Task: estimate the r²SCAN result for C4H6ClLiN2 (Pca2_1).
Answer: powder SHG coefficient 0.52 pm/V, maximum second-order NLO coefficient d for co-polarized fundamental and SH waves 0.81 pm/V and Miller δ 0.247 pm/V

Q: What does r²SCAN give for CaZnO2 (P3_121)?
A: The powder SHG coefficient is 1.46 pm/V, the maximum second-order NLO coefficient d for co-polarized fundamental and SH waves is 2.11 pm/V and the Miller δ is 0.080 pm/V.

Q: What does r²SCAN give for ZnGa2Se3S (P1)?
A: The powder SHG coefficient is 25.3 pm/V, the maximum second-order NLO coefficient d for co-polarized fundamental and SH waves is 37.5 pm/V and the Miller δ is 0.158 pm/V.

Task: estimate the r²SCAN result for Ba3SrMg2Te2O12 (R3m).
Answer: powder SHG coefficient 0.18 pm/V, maximum second-order NLO coefficient d for co-polarized fundamental and SH waves 0.26 pm/V and Miller δ 0.009 pm/V

Q: What does r²SCAN give for Nb3O7F (Cm)?
A: The powder SHG coefficient is 6.41 pm/V, the maximum second-order NLO coefficient d for co-polarized fundamental and SH waves is 12.5 pm/V and the Miller δ is 0.099 pm/V.

Task: estimate the r²SCAN result for BaTiTeO6 (P312).
Answer: powder SHG coefficient 2.56 pm/V, maximum second-order NLO coefficient d for co-polarized fundamental and SH waves 3.71 pm/V and Miller δ 0.130 pm/V

Q: What does r²SCAN give for LaBiF6 (Amm2)?
A: The powder SHG coefficient is 0.61 pm/V, the maximum second-order NLO coefficient d for co-polarized fundamental and SH waves is 0.79 pm/V and the Miller δ is 0.071 pm/V.

Q: What does r²SCAN give for NaBaP (P-62m)?
A: The powder SHG coefficient is 26.5 pm/V, the maximum second-order NLO coefficient d for co-polarized fundamental and SH waves is 38.4 pm/V and the Miller δ is 0.105 pm/V.

Q: What does r²SCAN give for Na2ZnGe2S6 (Cc)?
A: The powder SHG coefficient is 4.26 pm/V, the maximum second-order NLO coefficient d for co-polarized fundamental and SH waves is 6.85 pm/V and the Miller δ is 0.107 pm/V.

Q: What does r²SCAN give for In2Te3 (Cc)?
A: The powder SHG coefficient is 115 pm/V, the maximum second-order NLO coefficient d for co-polarized fundamental and SH waves is 259 pm/V and the Miller δ is 0.237 pm/V.

Q: What does r²SCAN give for CaH4C4O6 (C222_1)?
A: The powder SHG coefficient is 0.58 pm/V, the maximum second-order NLO coefficient d for co-polarized fundamental and SH waves is 0.79 pm/V and the Miller δ is 0.115 pm/V.

Task: estimate the r²SCAN result for BiInO3 (C2/c).
Answer: powder SHG coefficient 0.00 pm/V and maximum second-order NLO coefficient d for co-polarized fundamental and SH waves 0.00 pm/V